Computed values

When K3Sb2Se6U (C2/m) is calculated with r²SCAN+rVV10, the enthalpy of formation is -1.07 eV per atom. When LiTlMoCl6 (C2) is calculated with r²SCAN+U+rVV10, the energy above the ground-state hull is 65 meV per atom, the ρ is 3.57 g/cc and the SOC-corrected formation energy is -1.290 eV per atom. We ran DFT-r2SCAN on Nb2VRu (P4/mmm) and found that its enthalpy of formation is -0.25 eV per atom. When N2OTi2 (P1) is calculated with DFT-r2SCAN, the valence-band separation Ev1 − Ev2 is 0.12 eV. We ran r²SCAN+rVV10 on AsBa6Sb2Se (P21/c) and found that its DOS(EF) is 0.33 per eV per atom. We ran DFT-r2SCAN on FeHfNb2 (Cmcm) and found that its number of 5d electrons per hafnium atom in filled states is 3.0, its EF-referenced center of mass of the occupied Hf 5d partial DOS is -1.99 eV, its number of 4d electrons per niobium atom in filled states is 4.3, its EF-referenced center of mass of the occupied Nb 4d partial DOS is -2.13 eV, its number of 3d electrons per iron atom in filled states is 6.9 and its EF-referenced center of mass of the occupied Fe 3d partial DOS is -2.17 eV. When clinocervantite (O2Sb) is calculated with r²SCAN + SOC, the spin splitting ΔEVB is 0.00 meV, the linear-in-k valence-band spin-splitting parameter is 0.00 eV Å, the spin-splitting energy ΔE (CB) is 0.00 meV and the conduction-band spin-splitting coefficient α is 0.00 eV Å. When Y3Rh2Ge3 (Cmcm) is calculated with DFT-r2SCAN, the R(450 nm) is 45 %, the R(550 nm) is 43 %, the R(633 nm) is 46 % and the R(650 nm) is 47 %.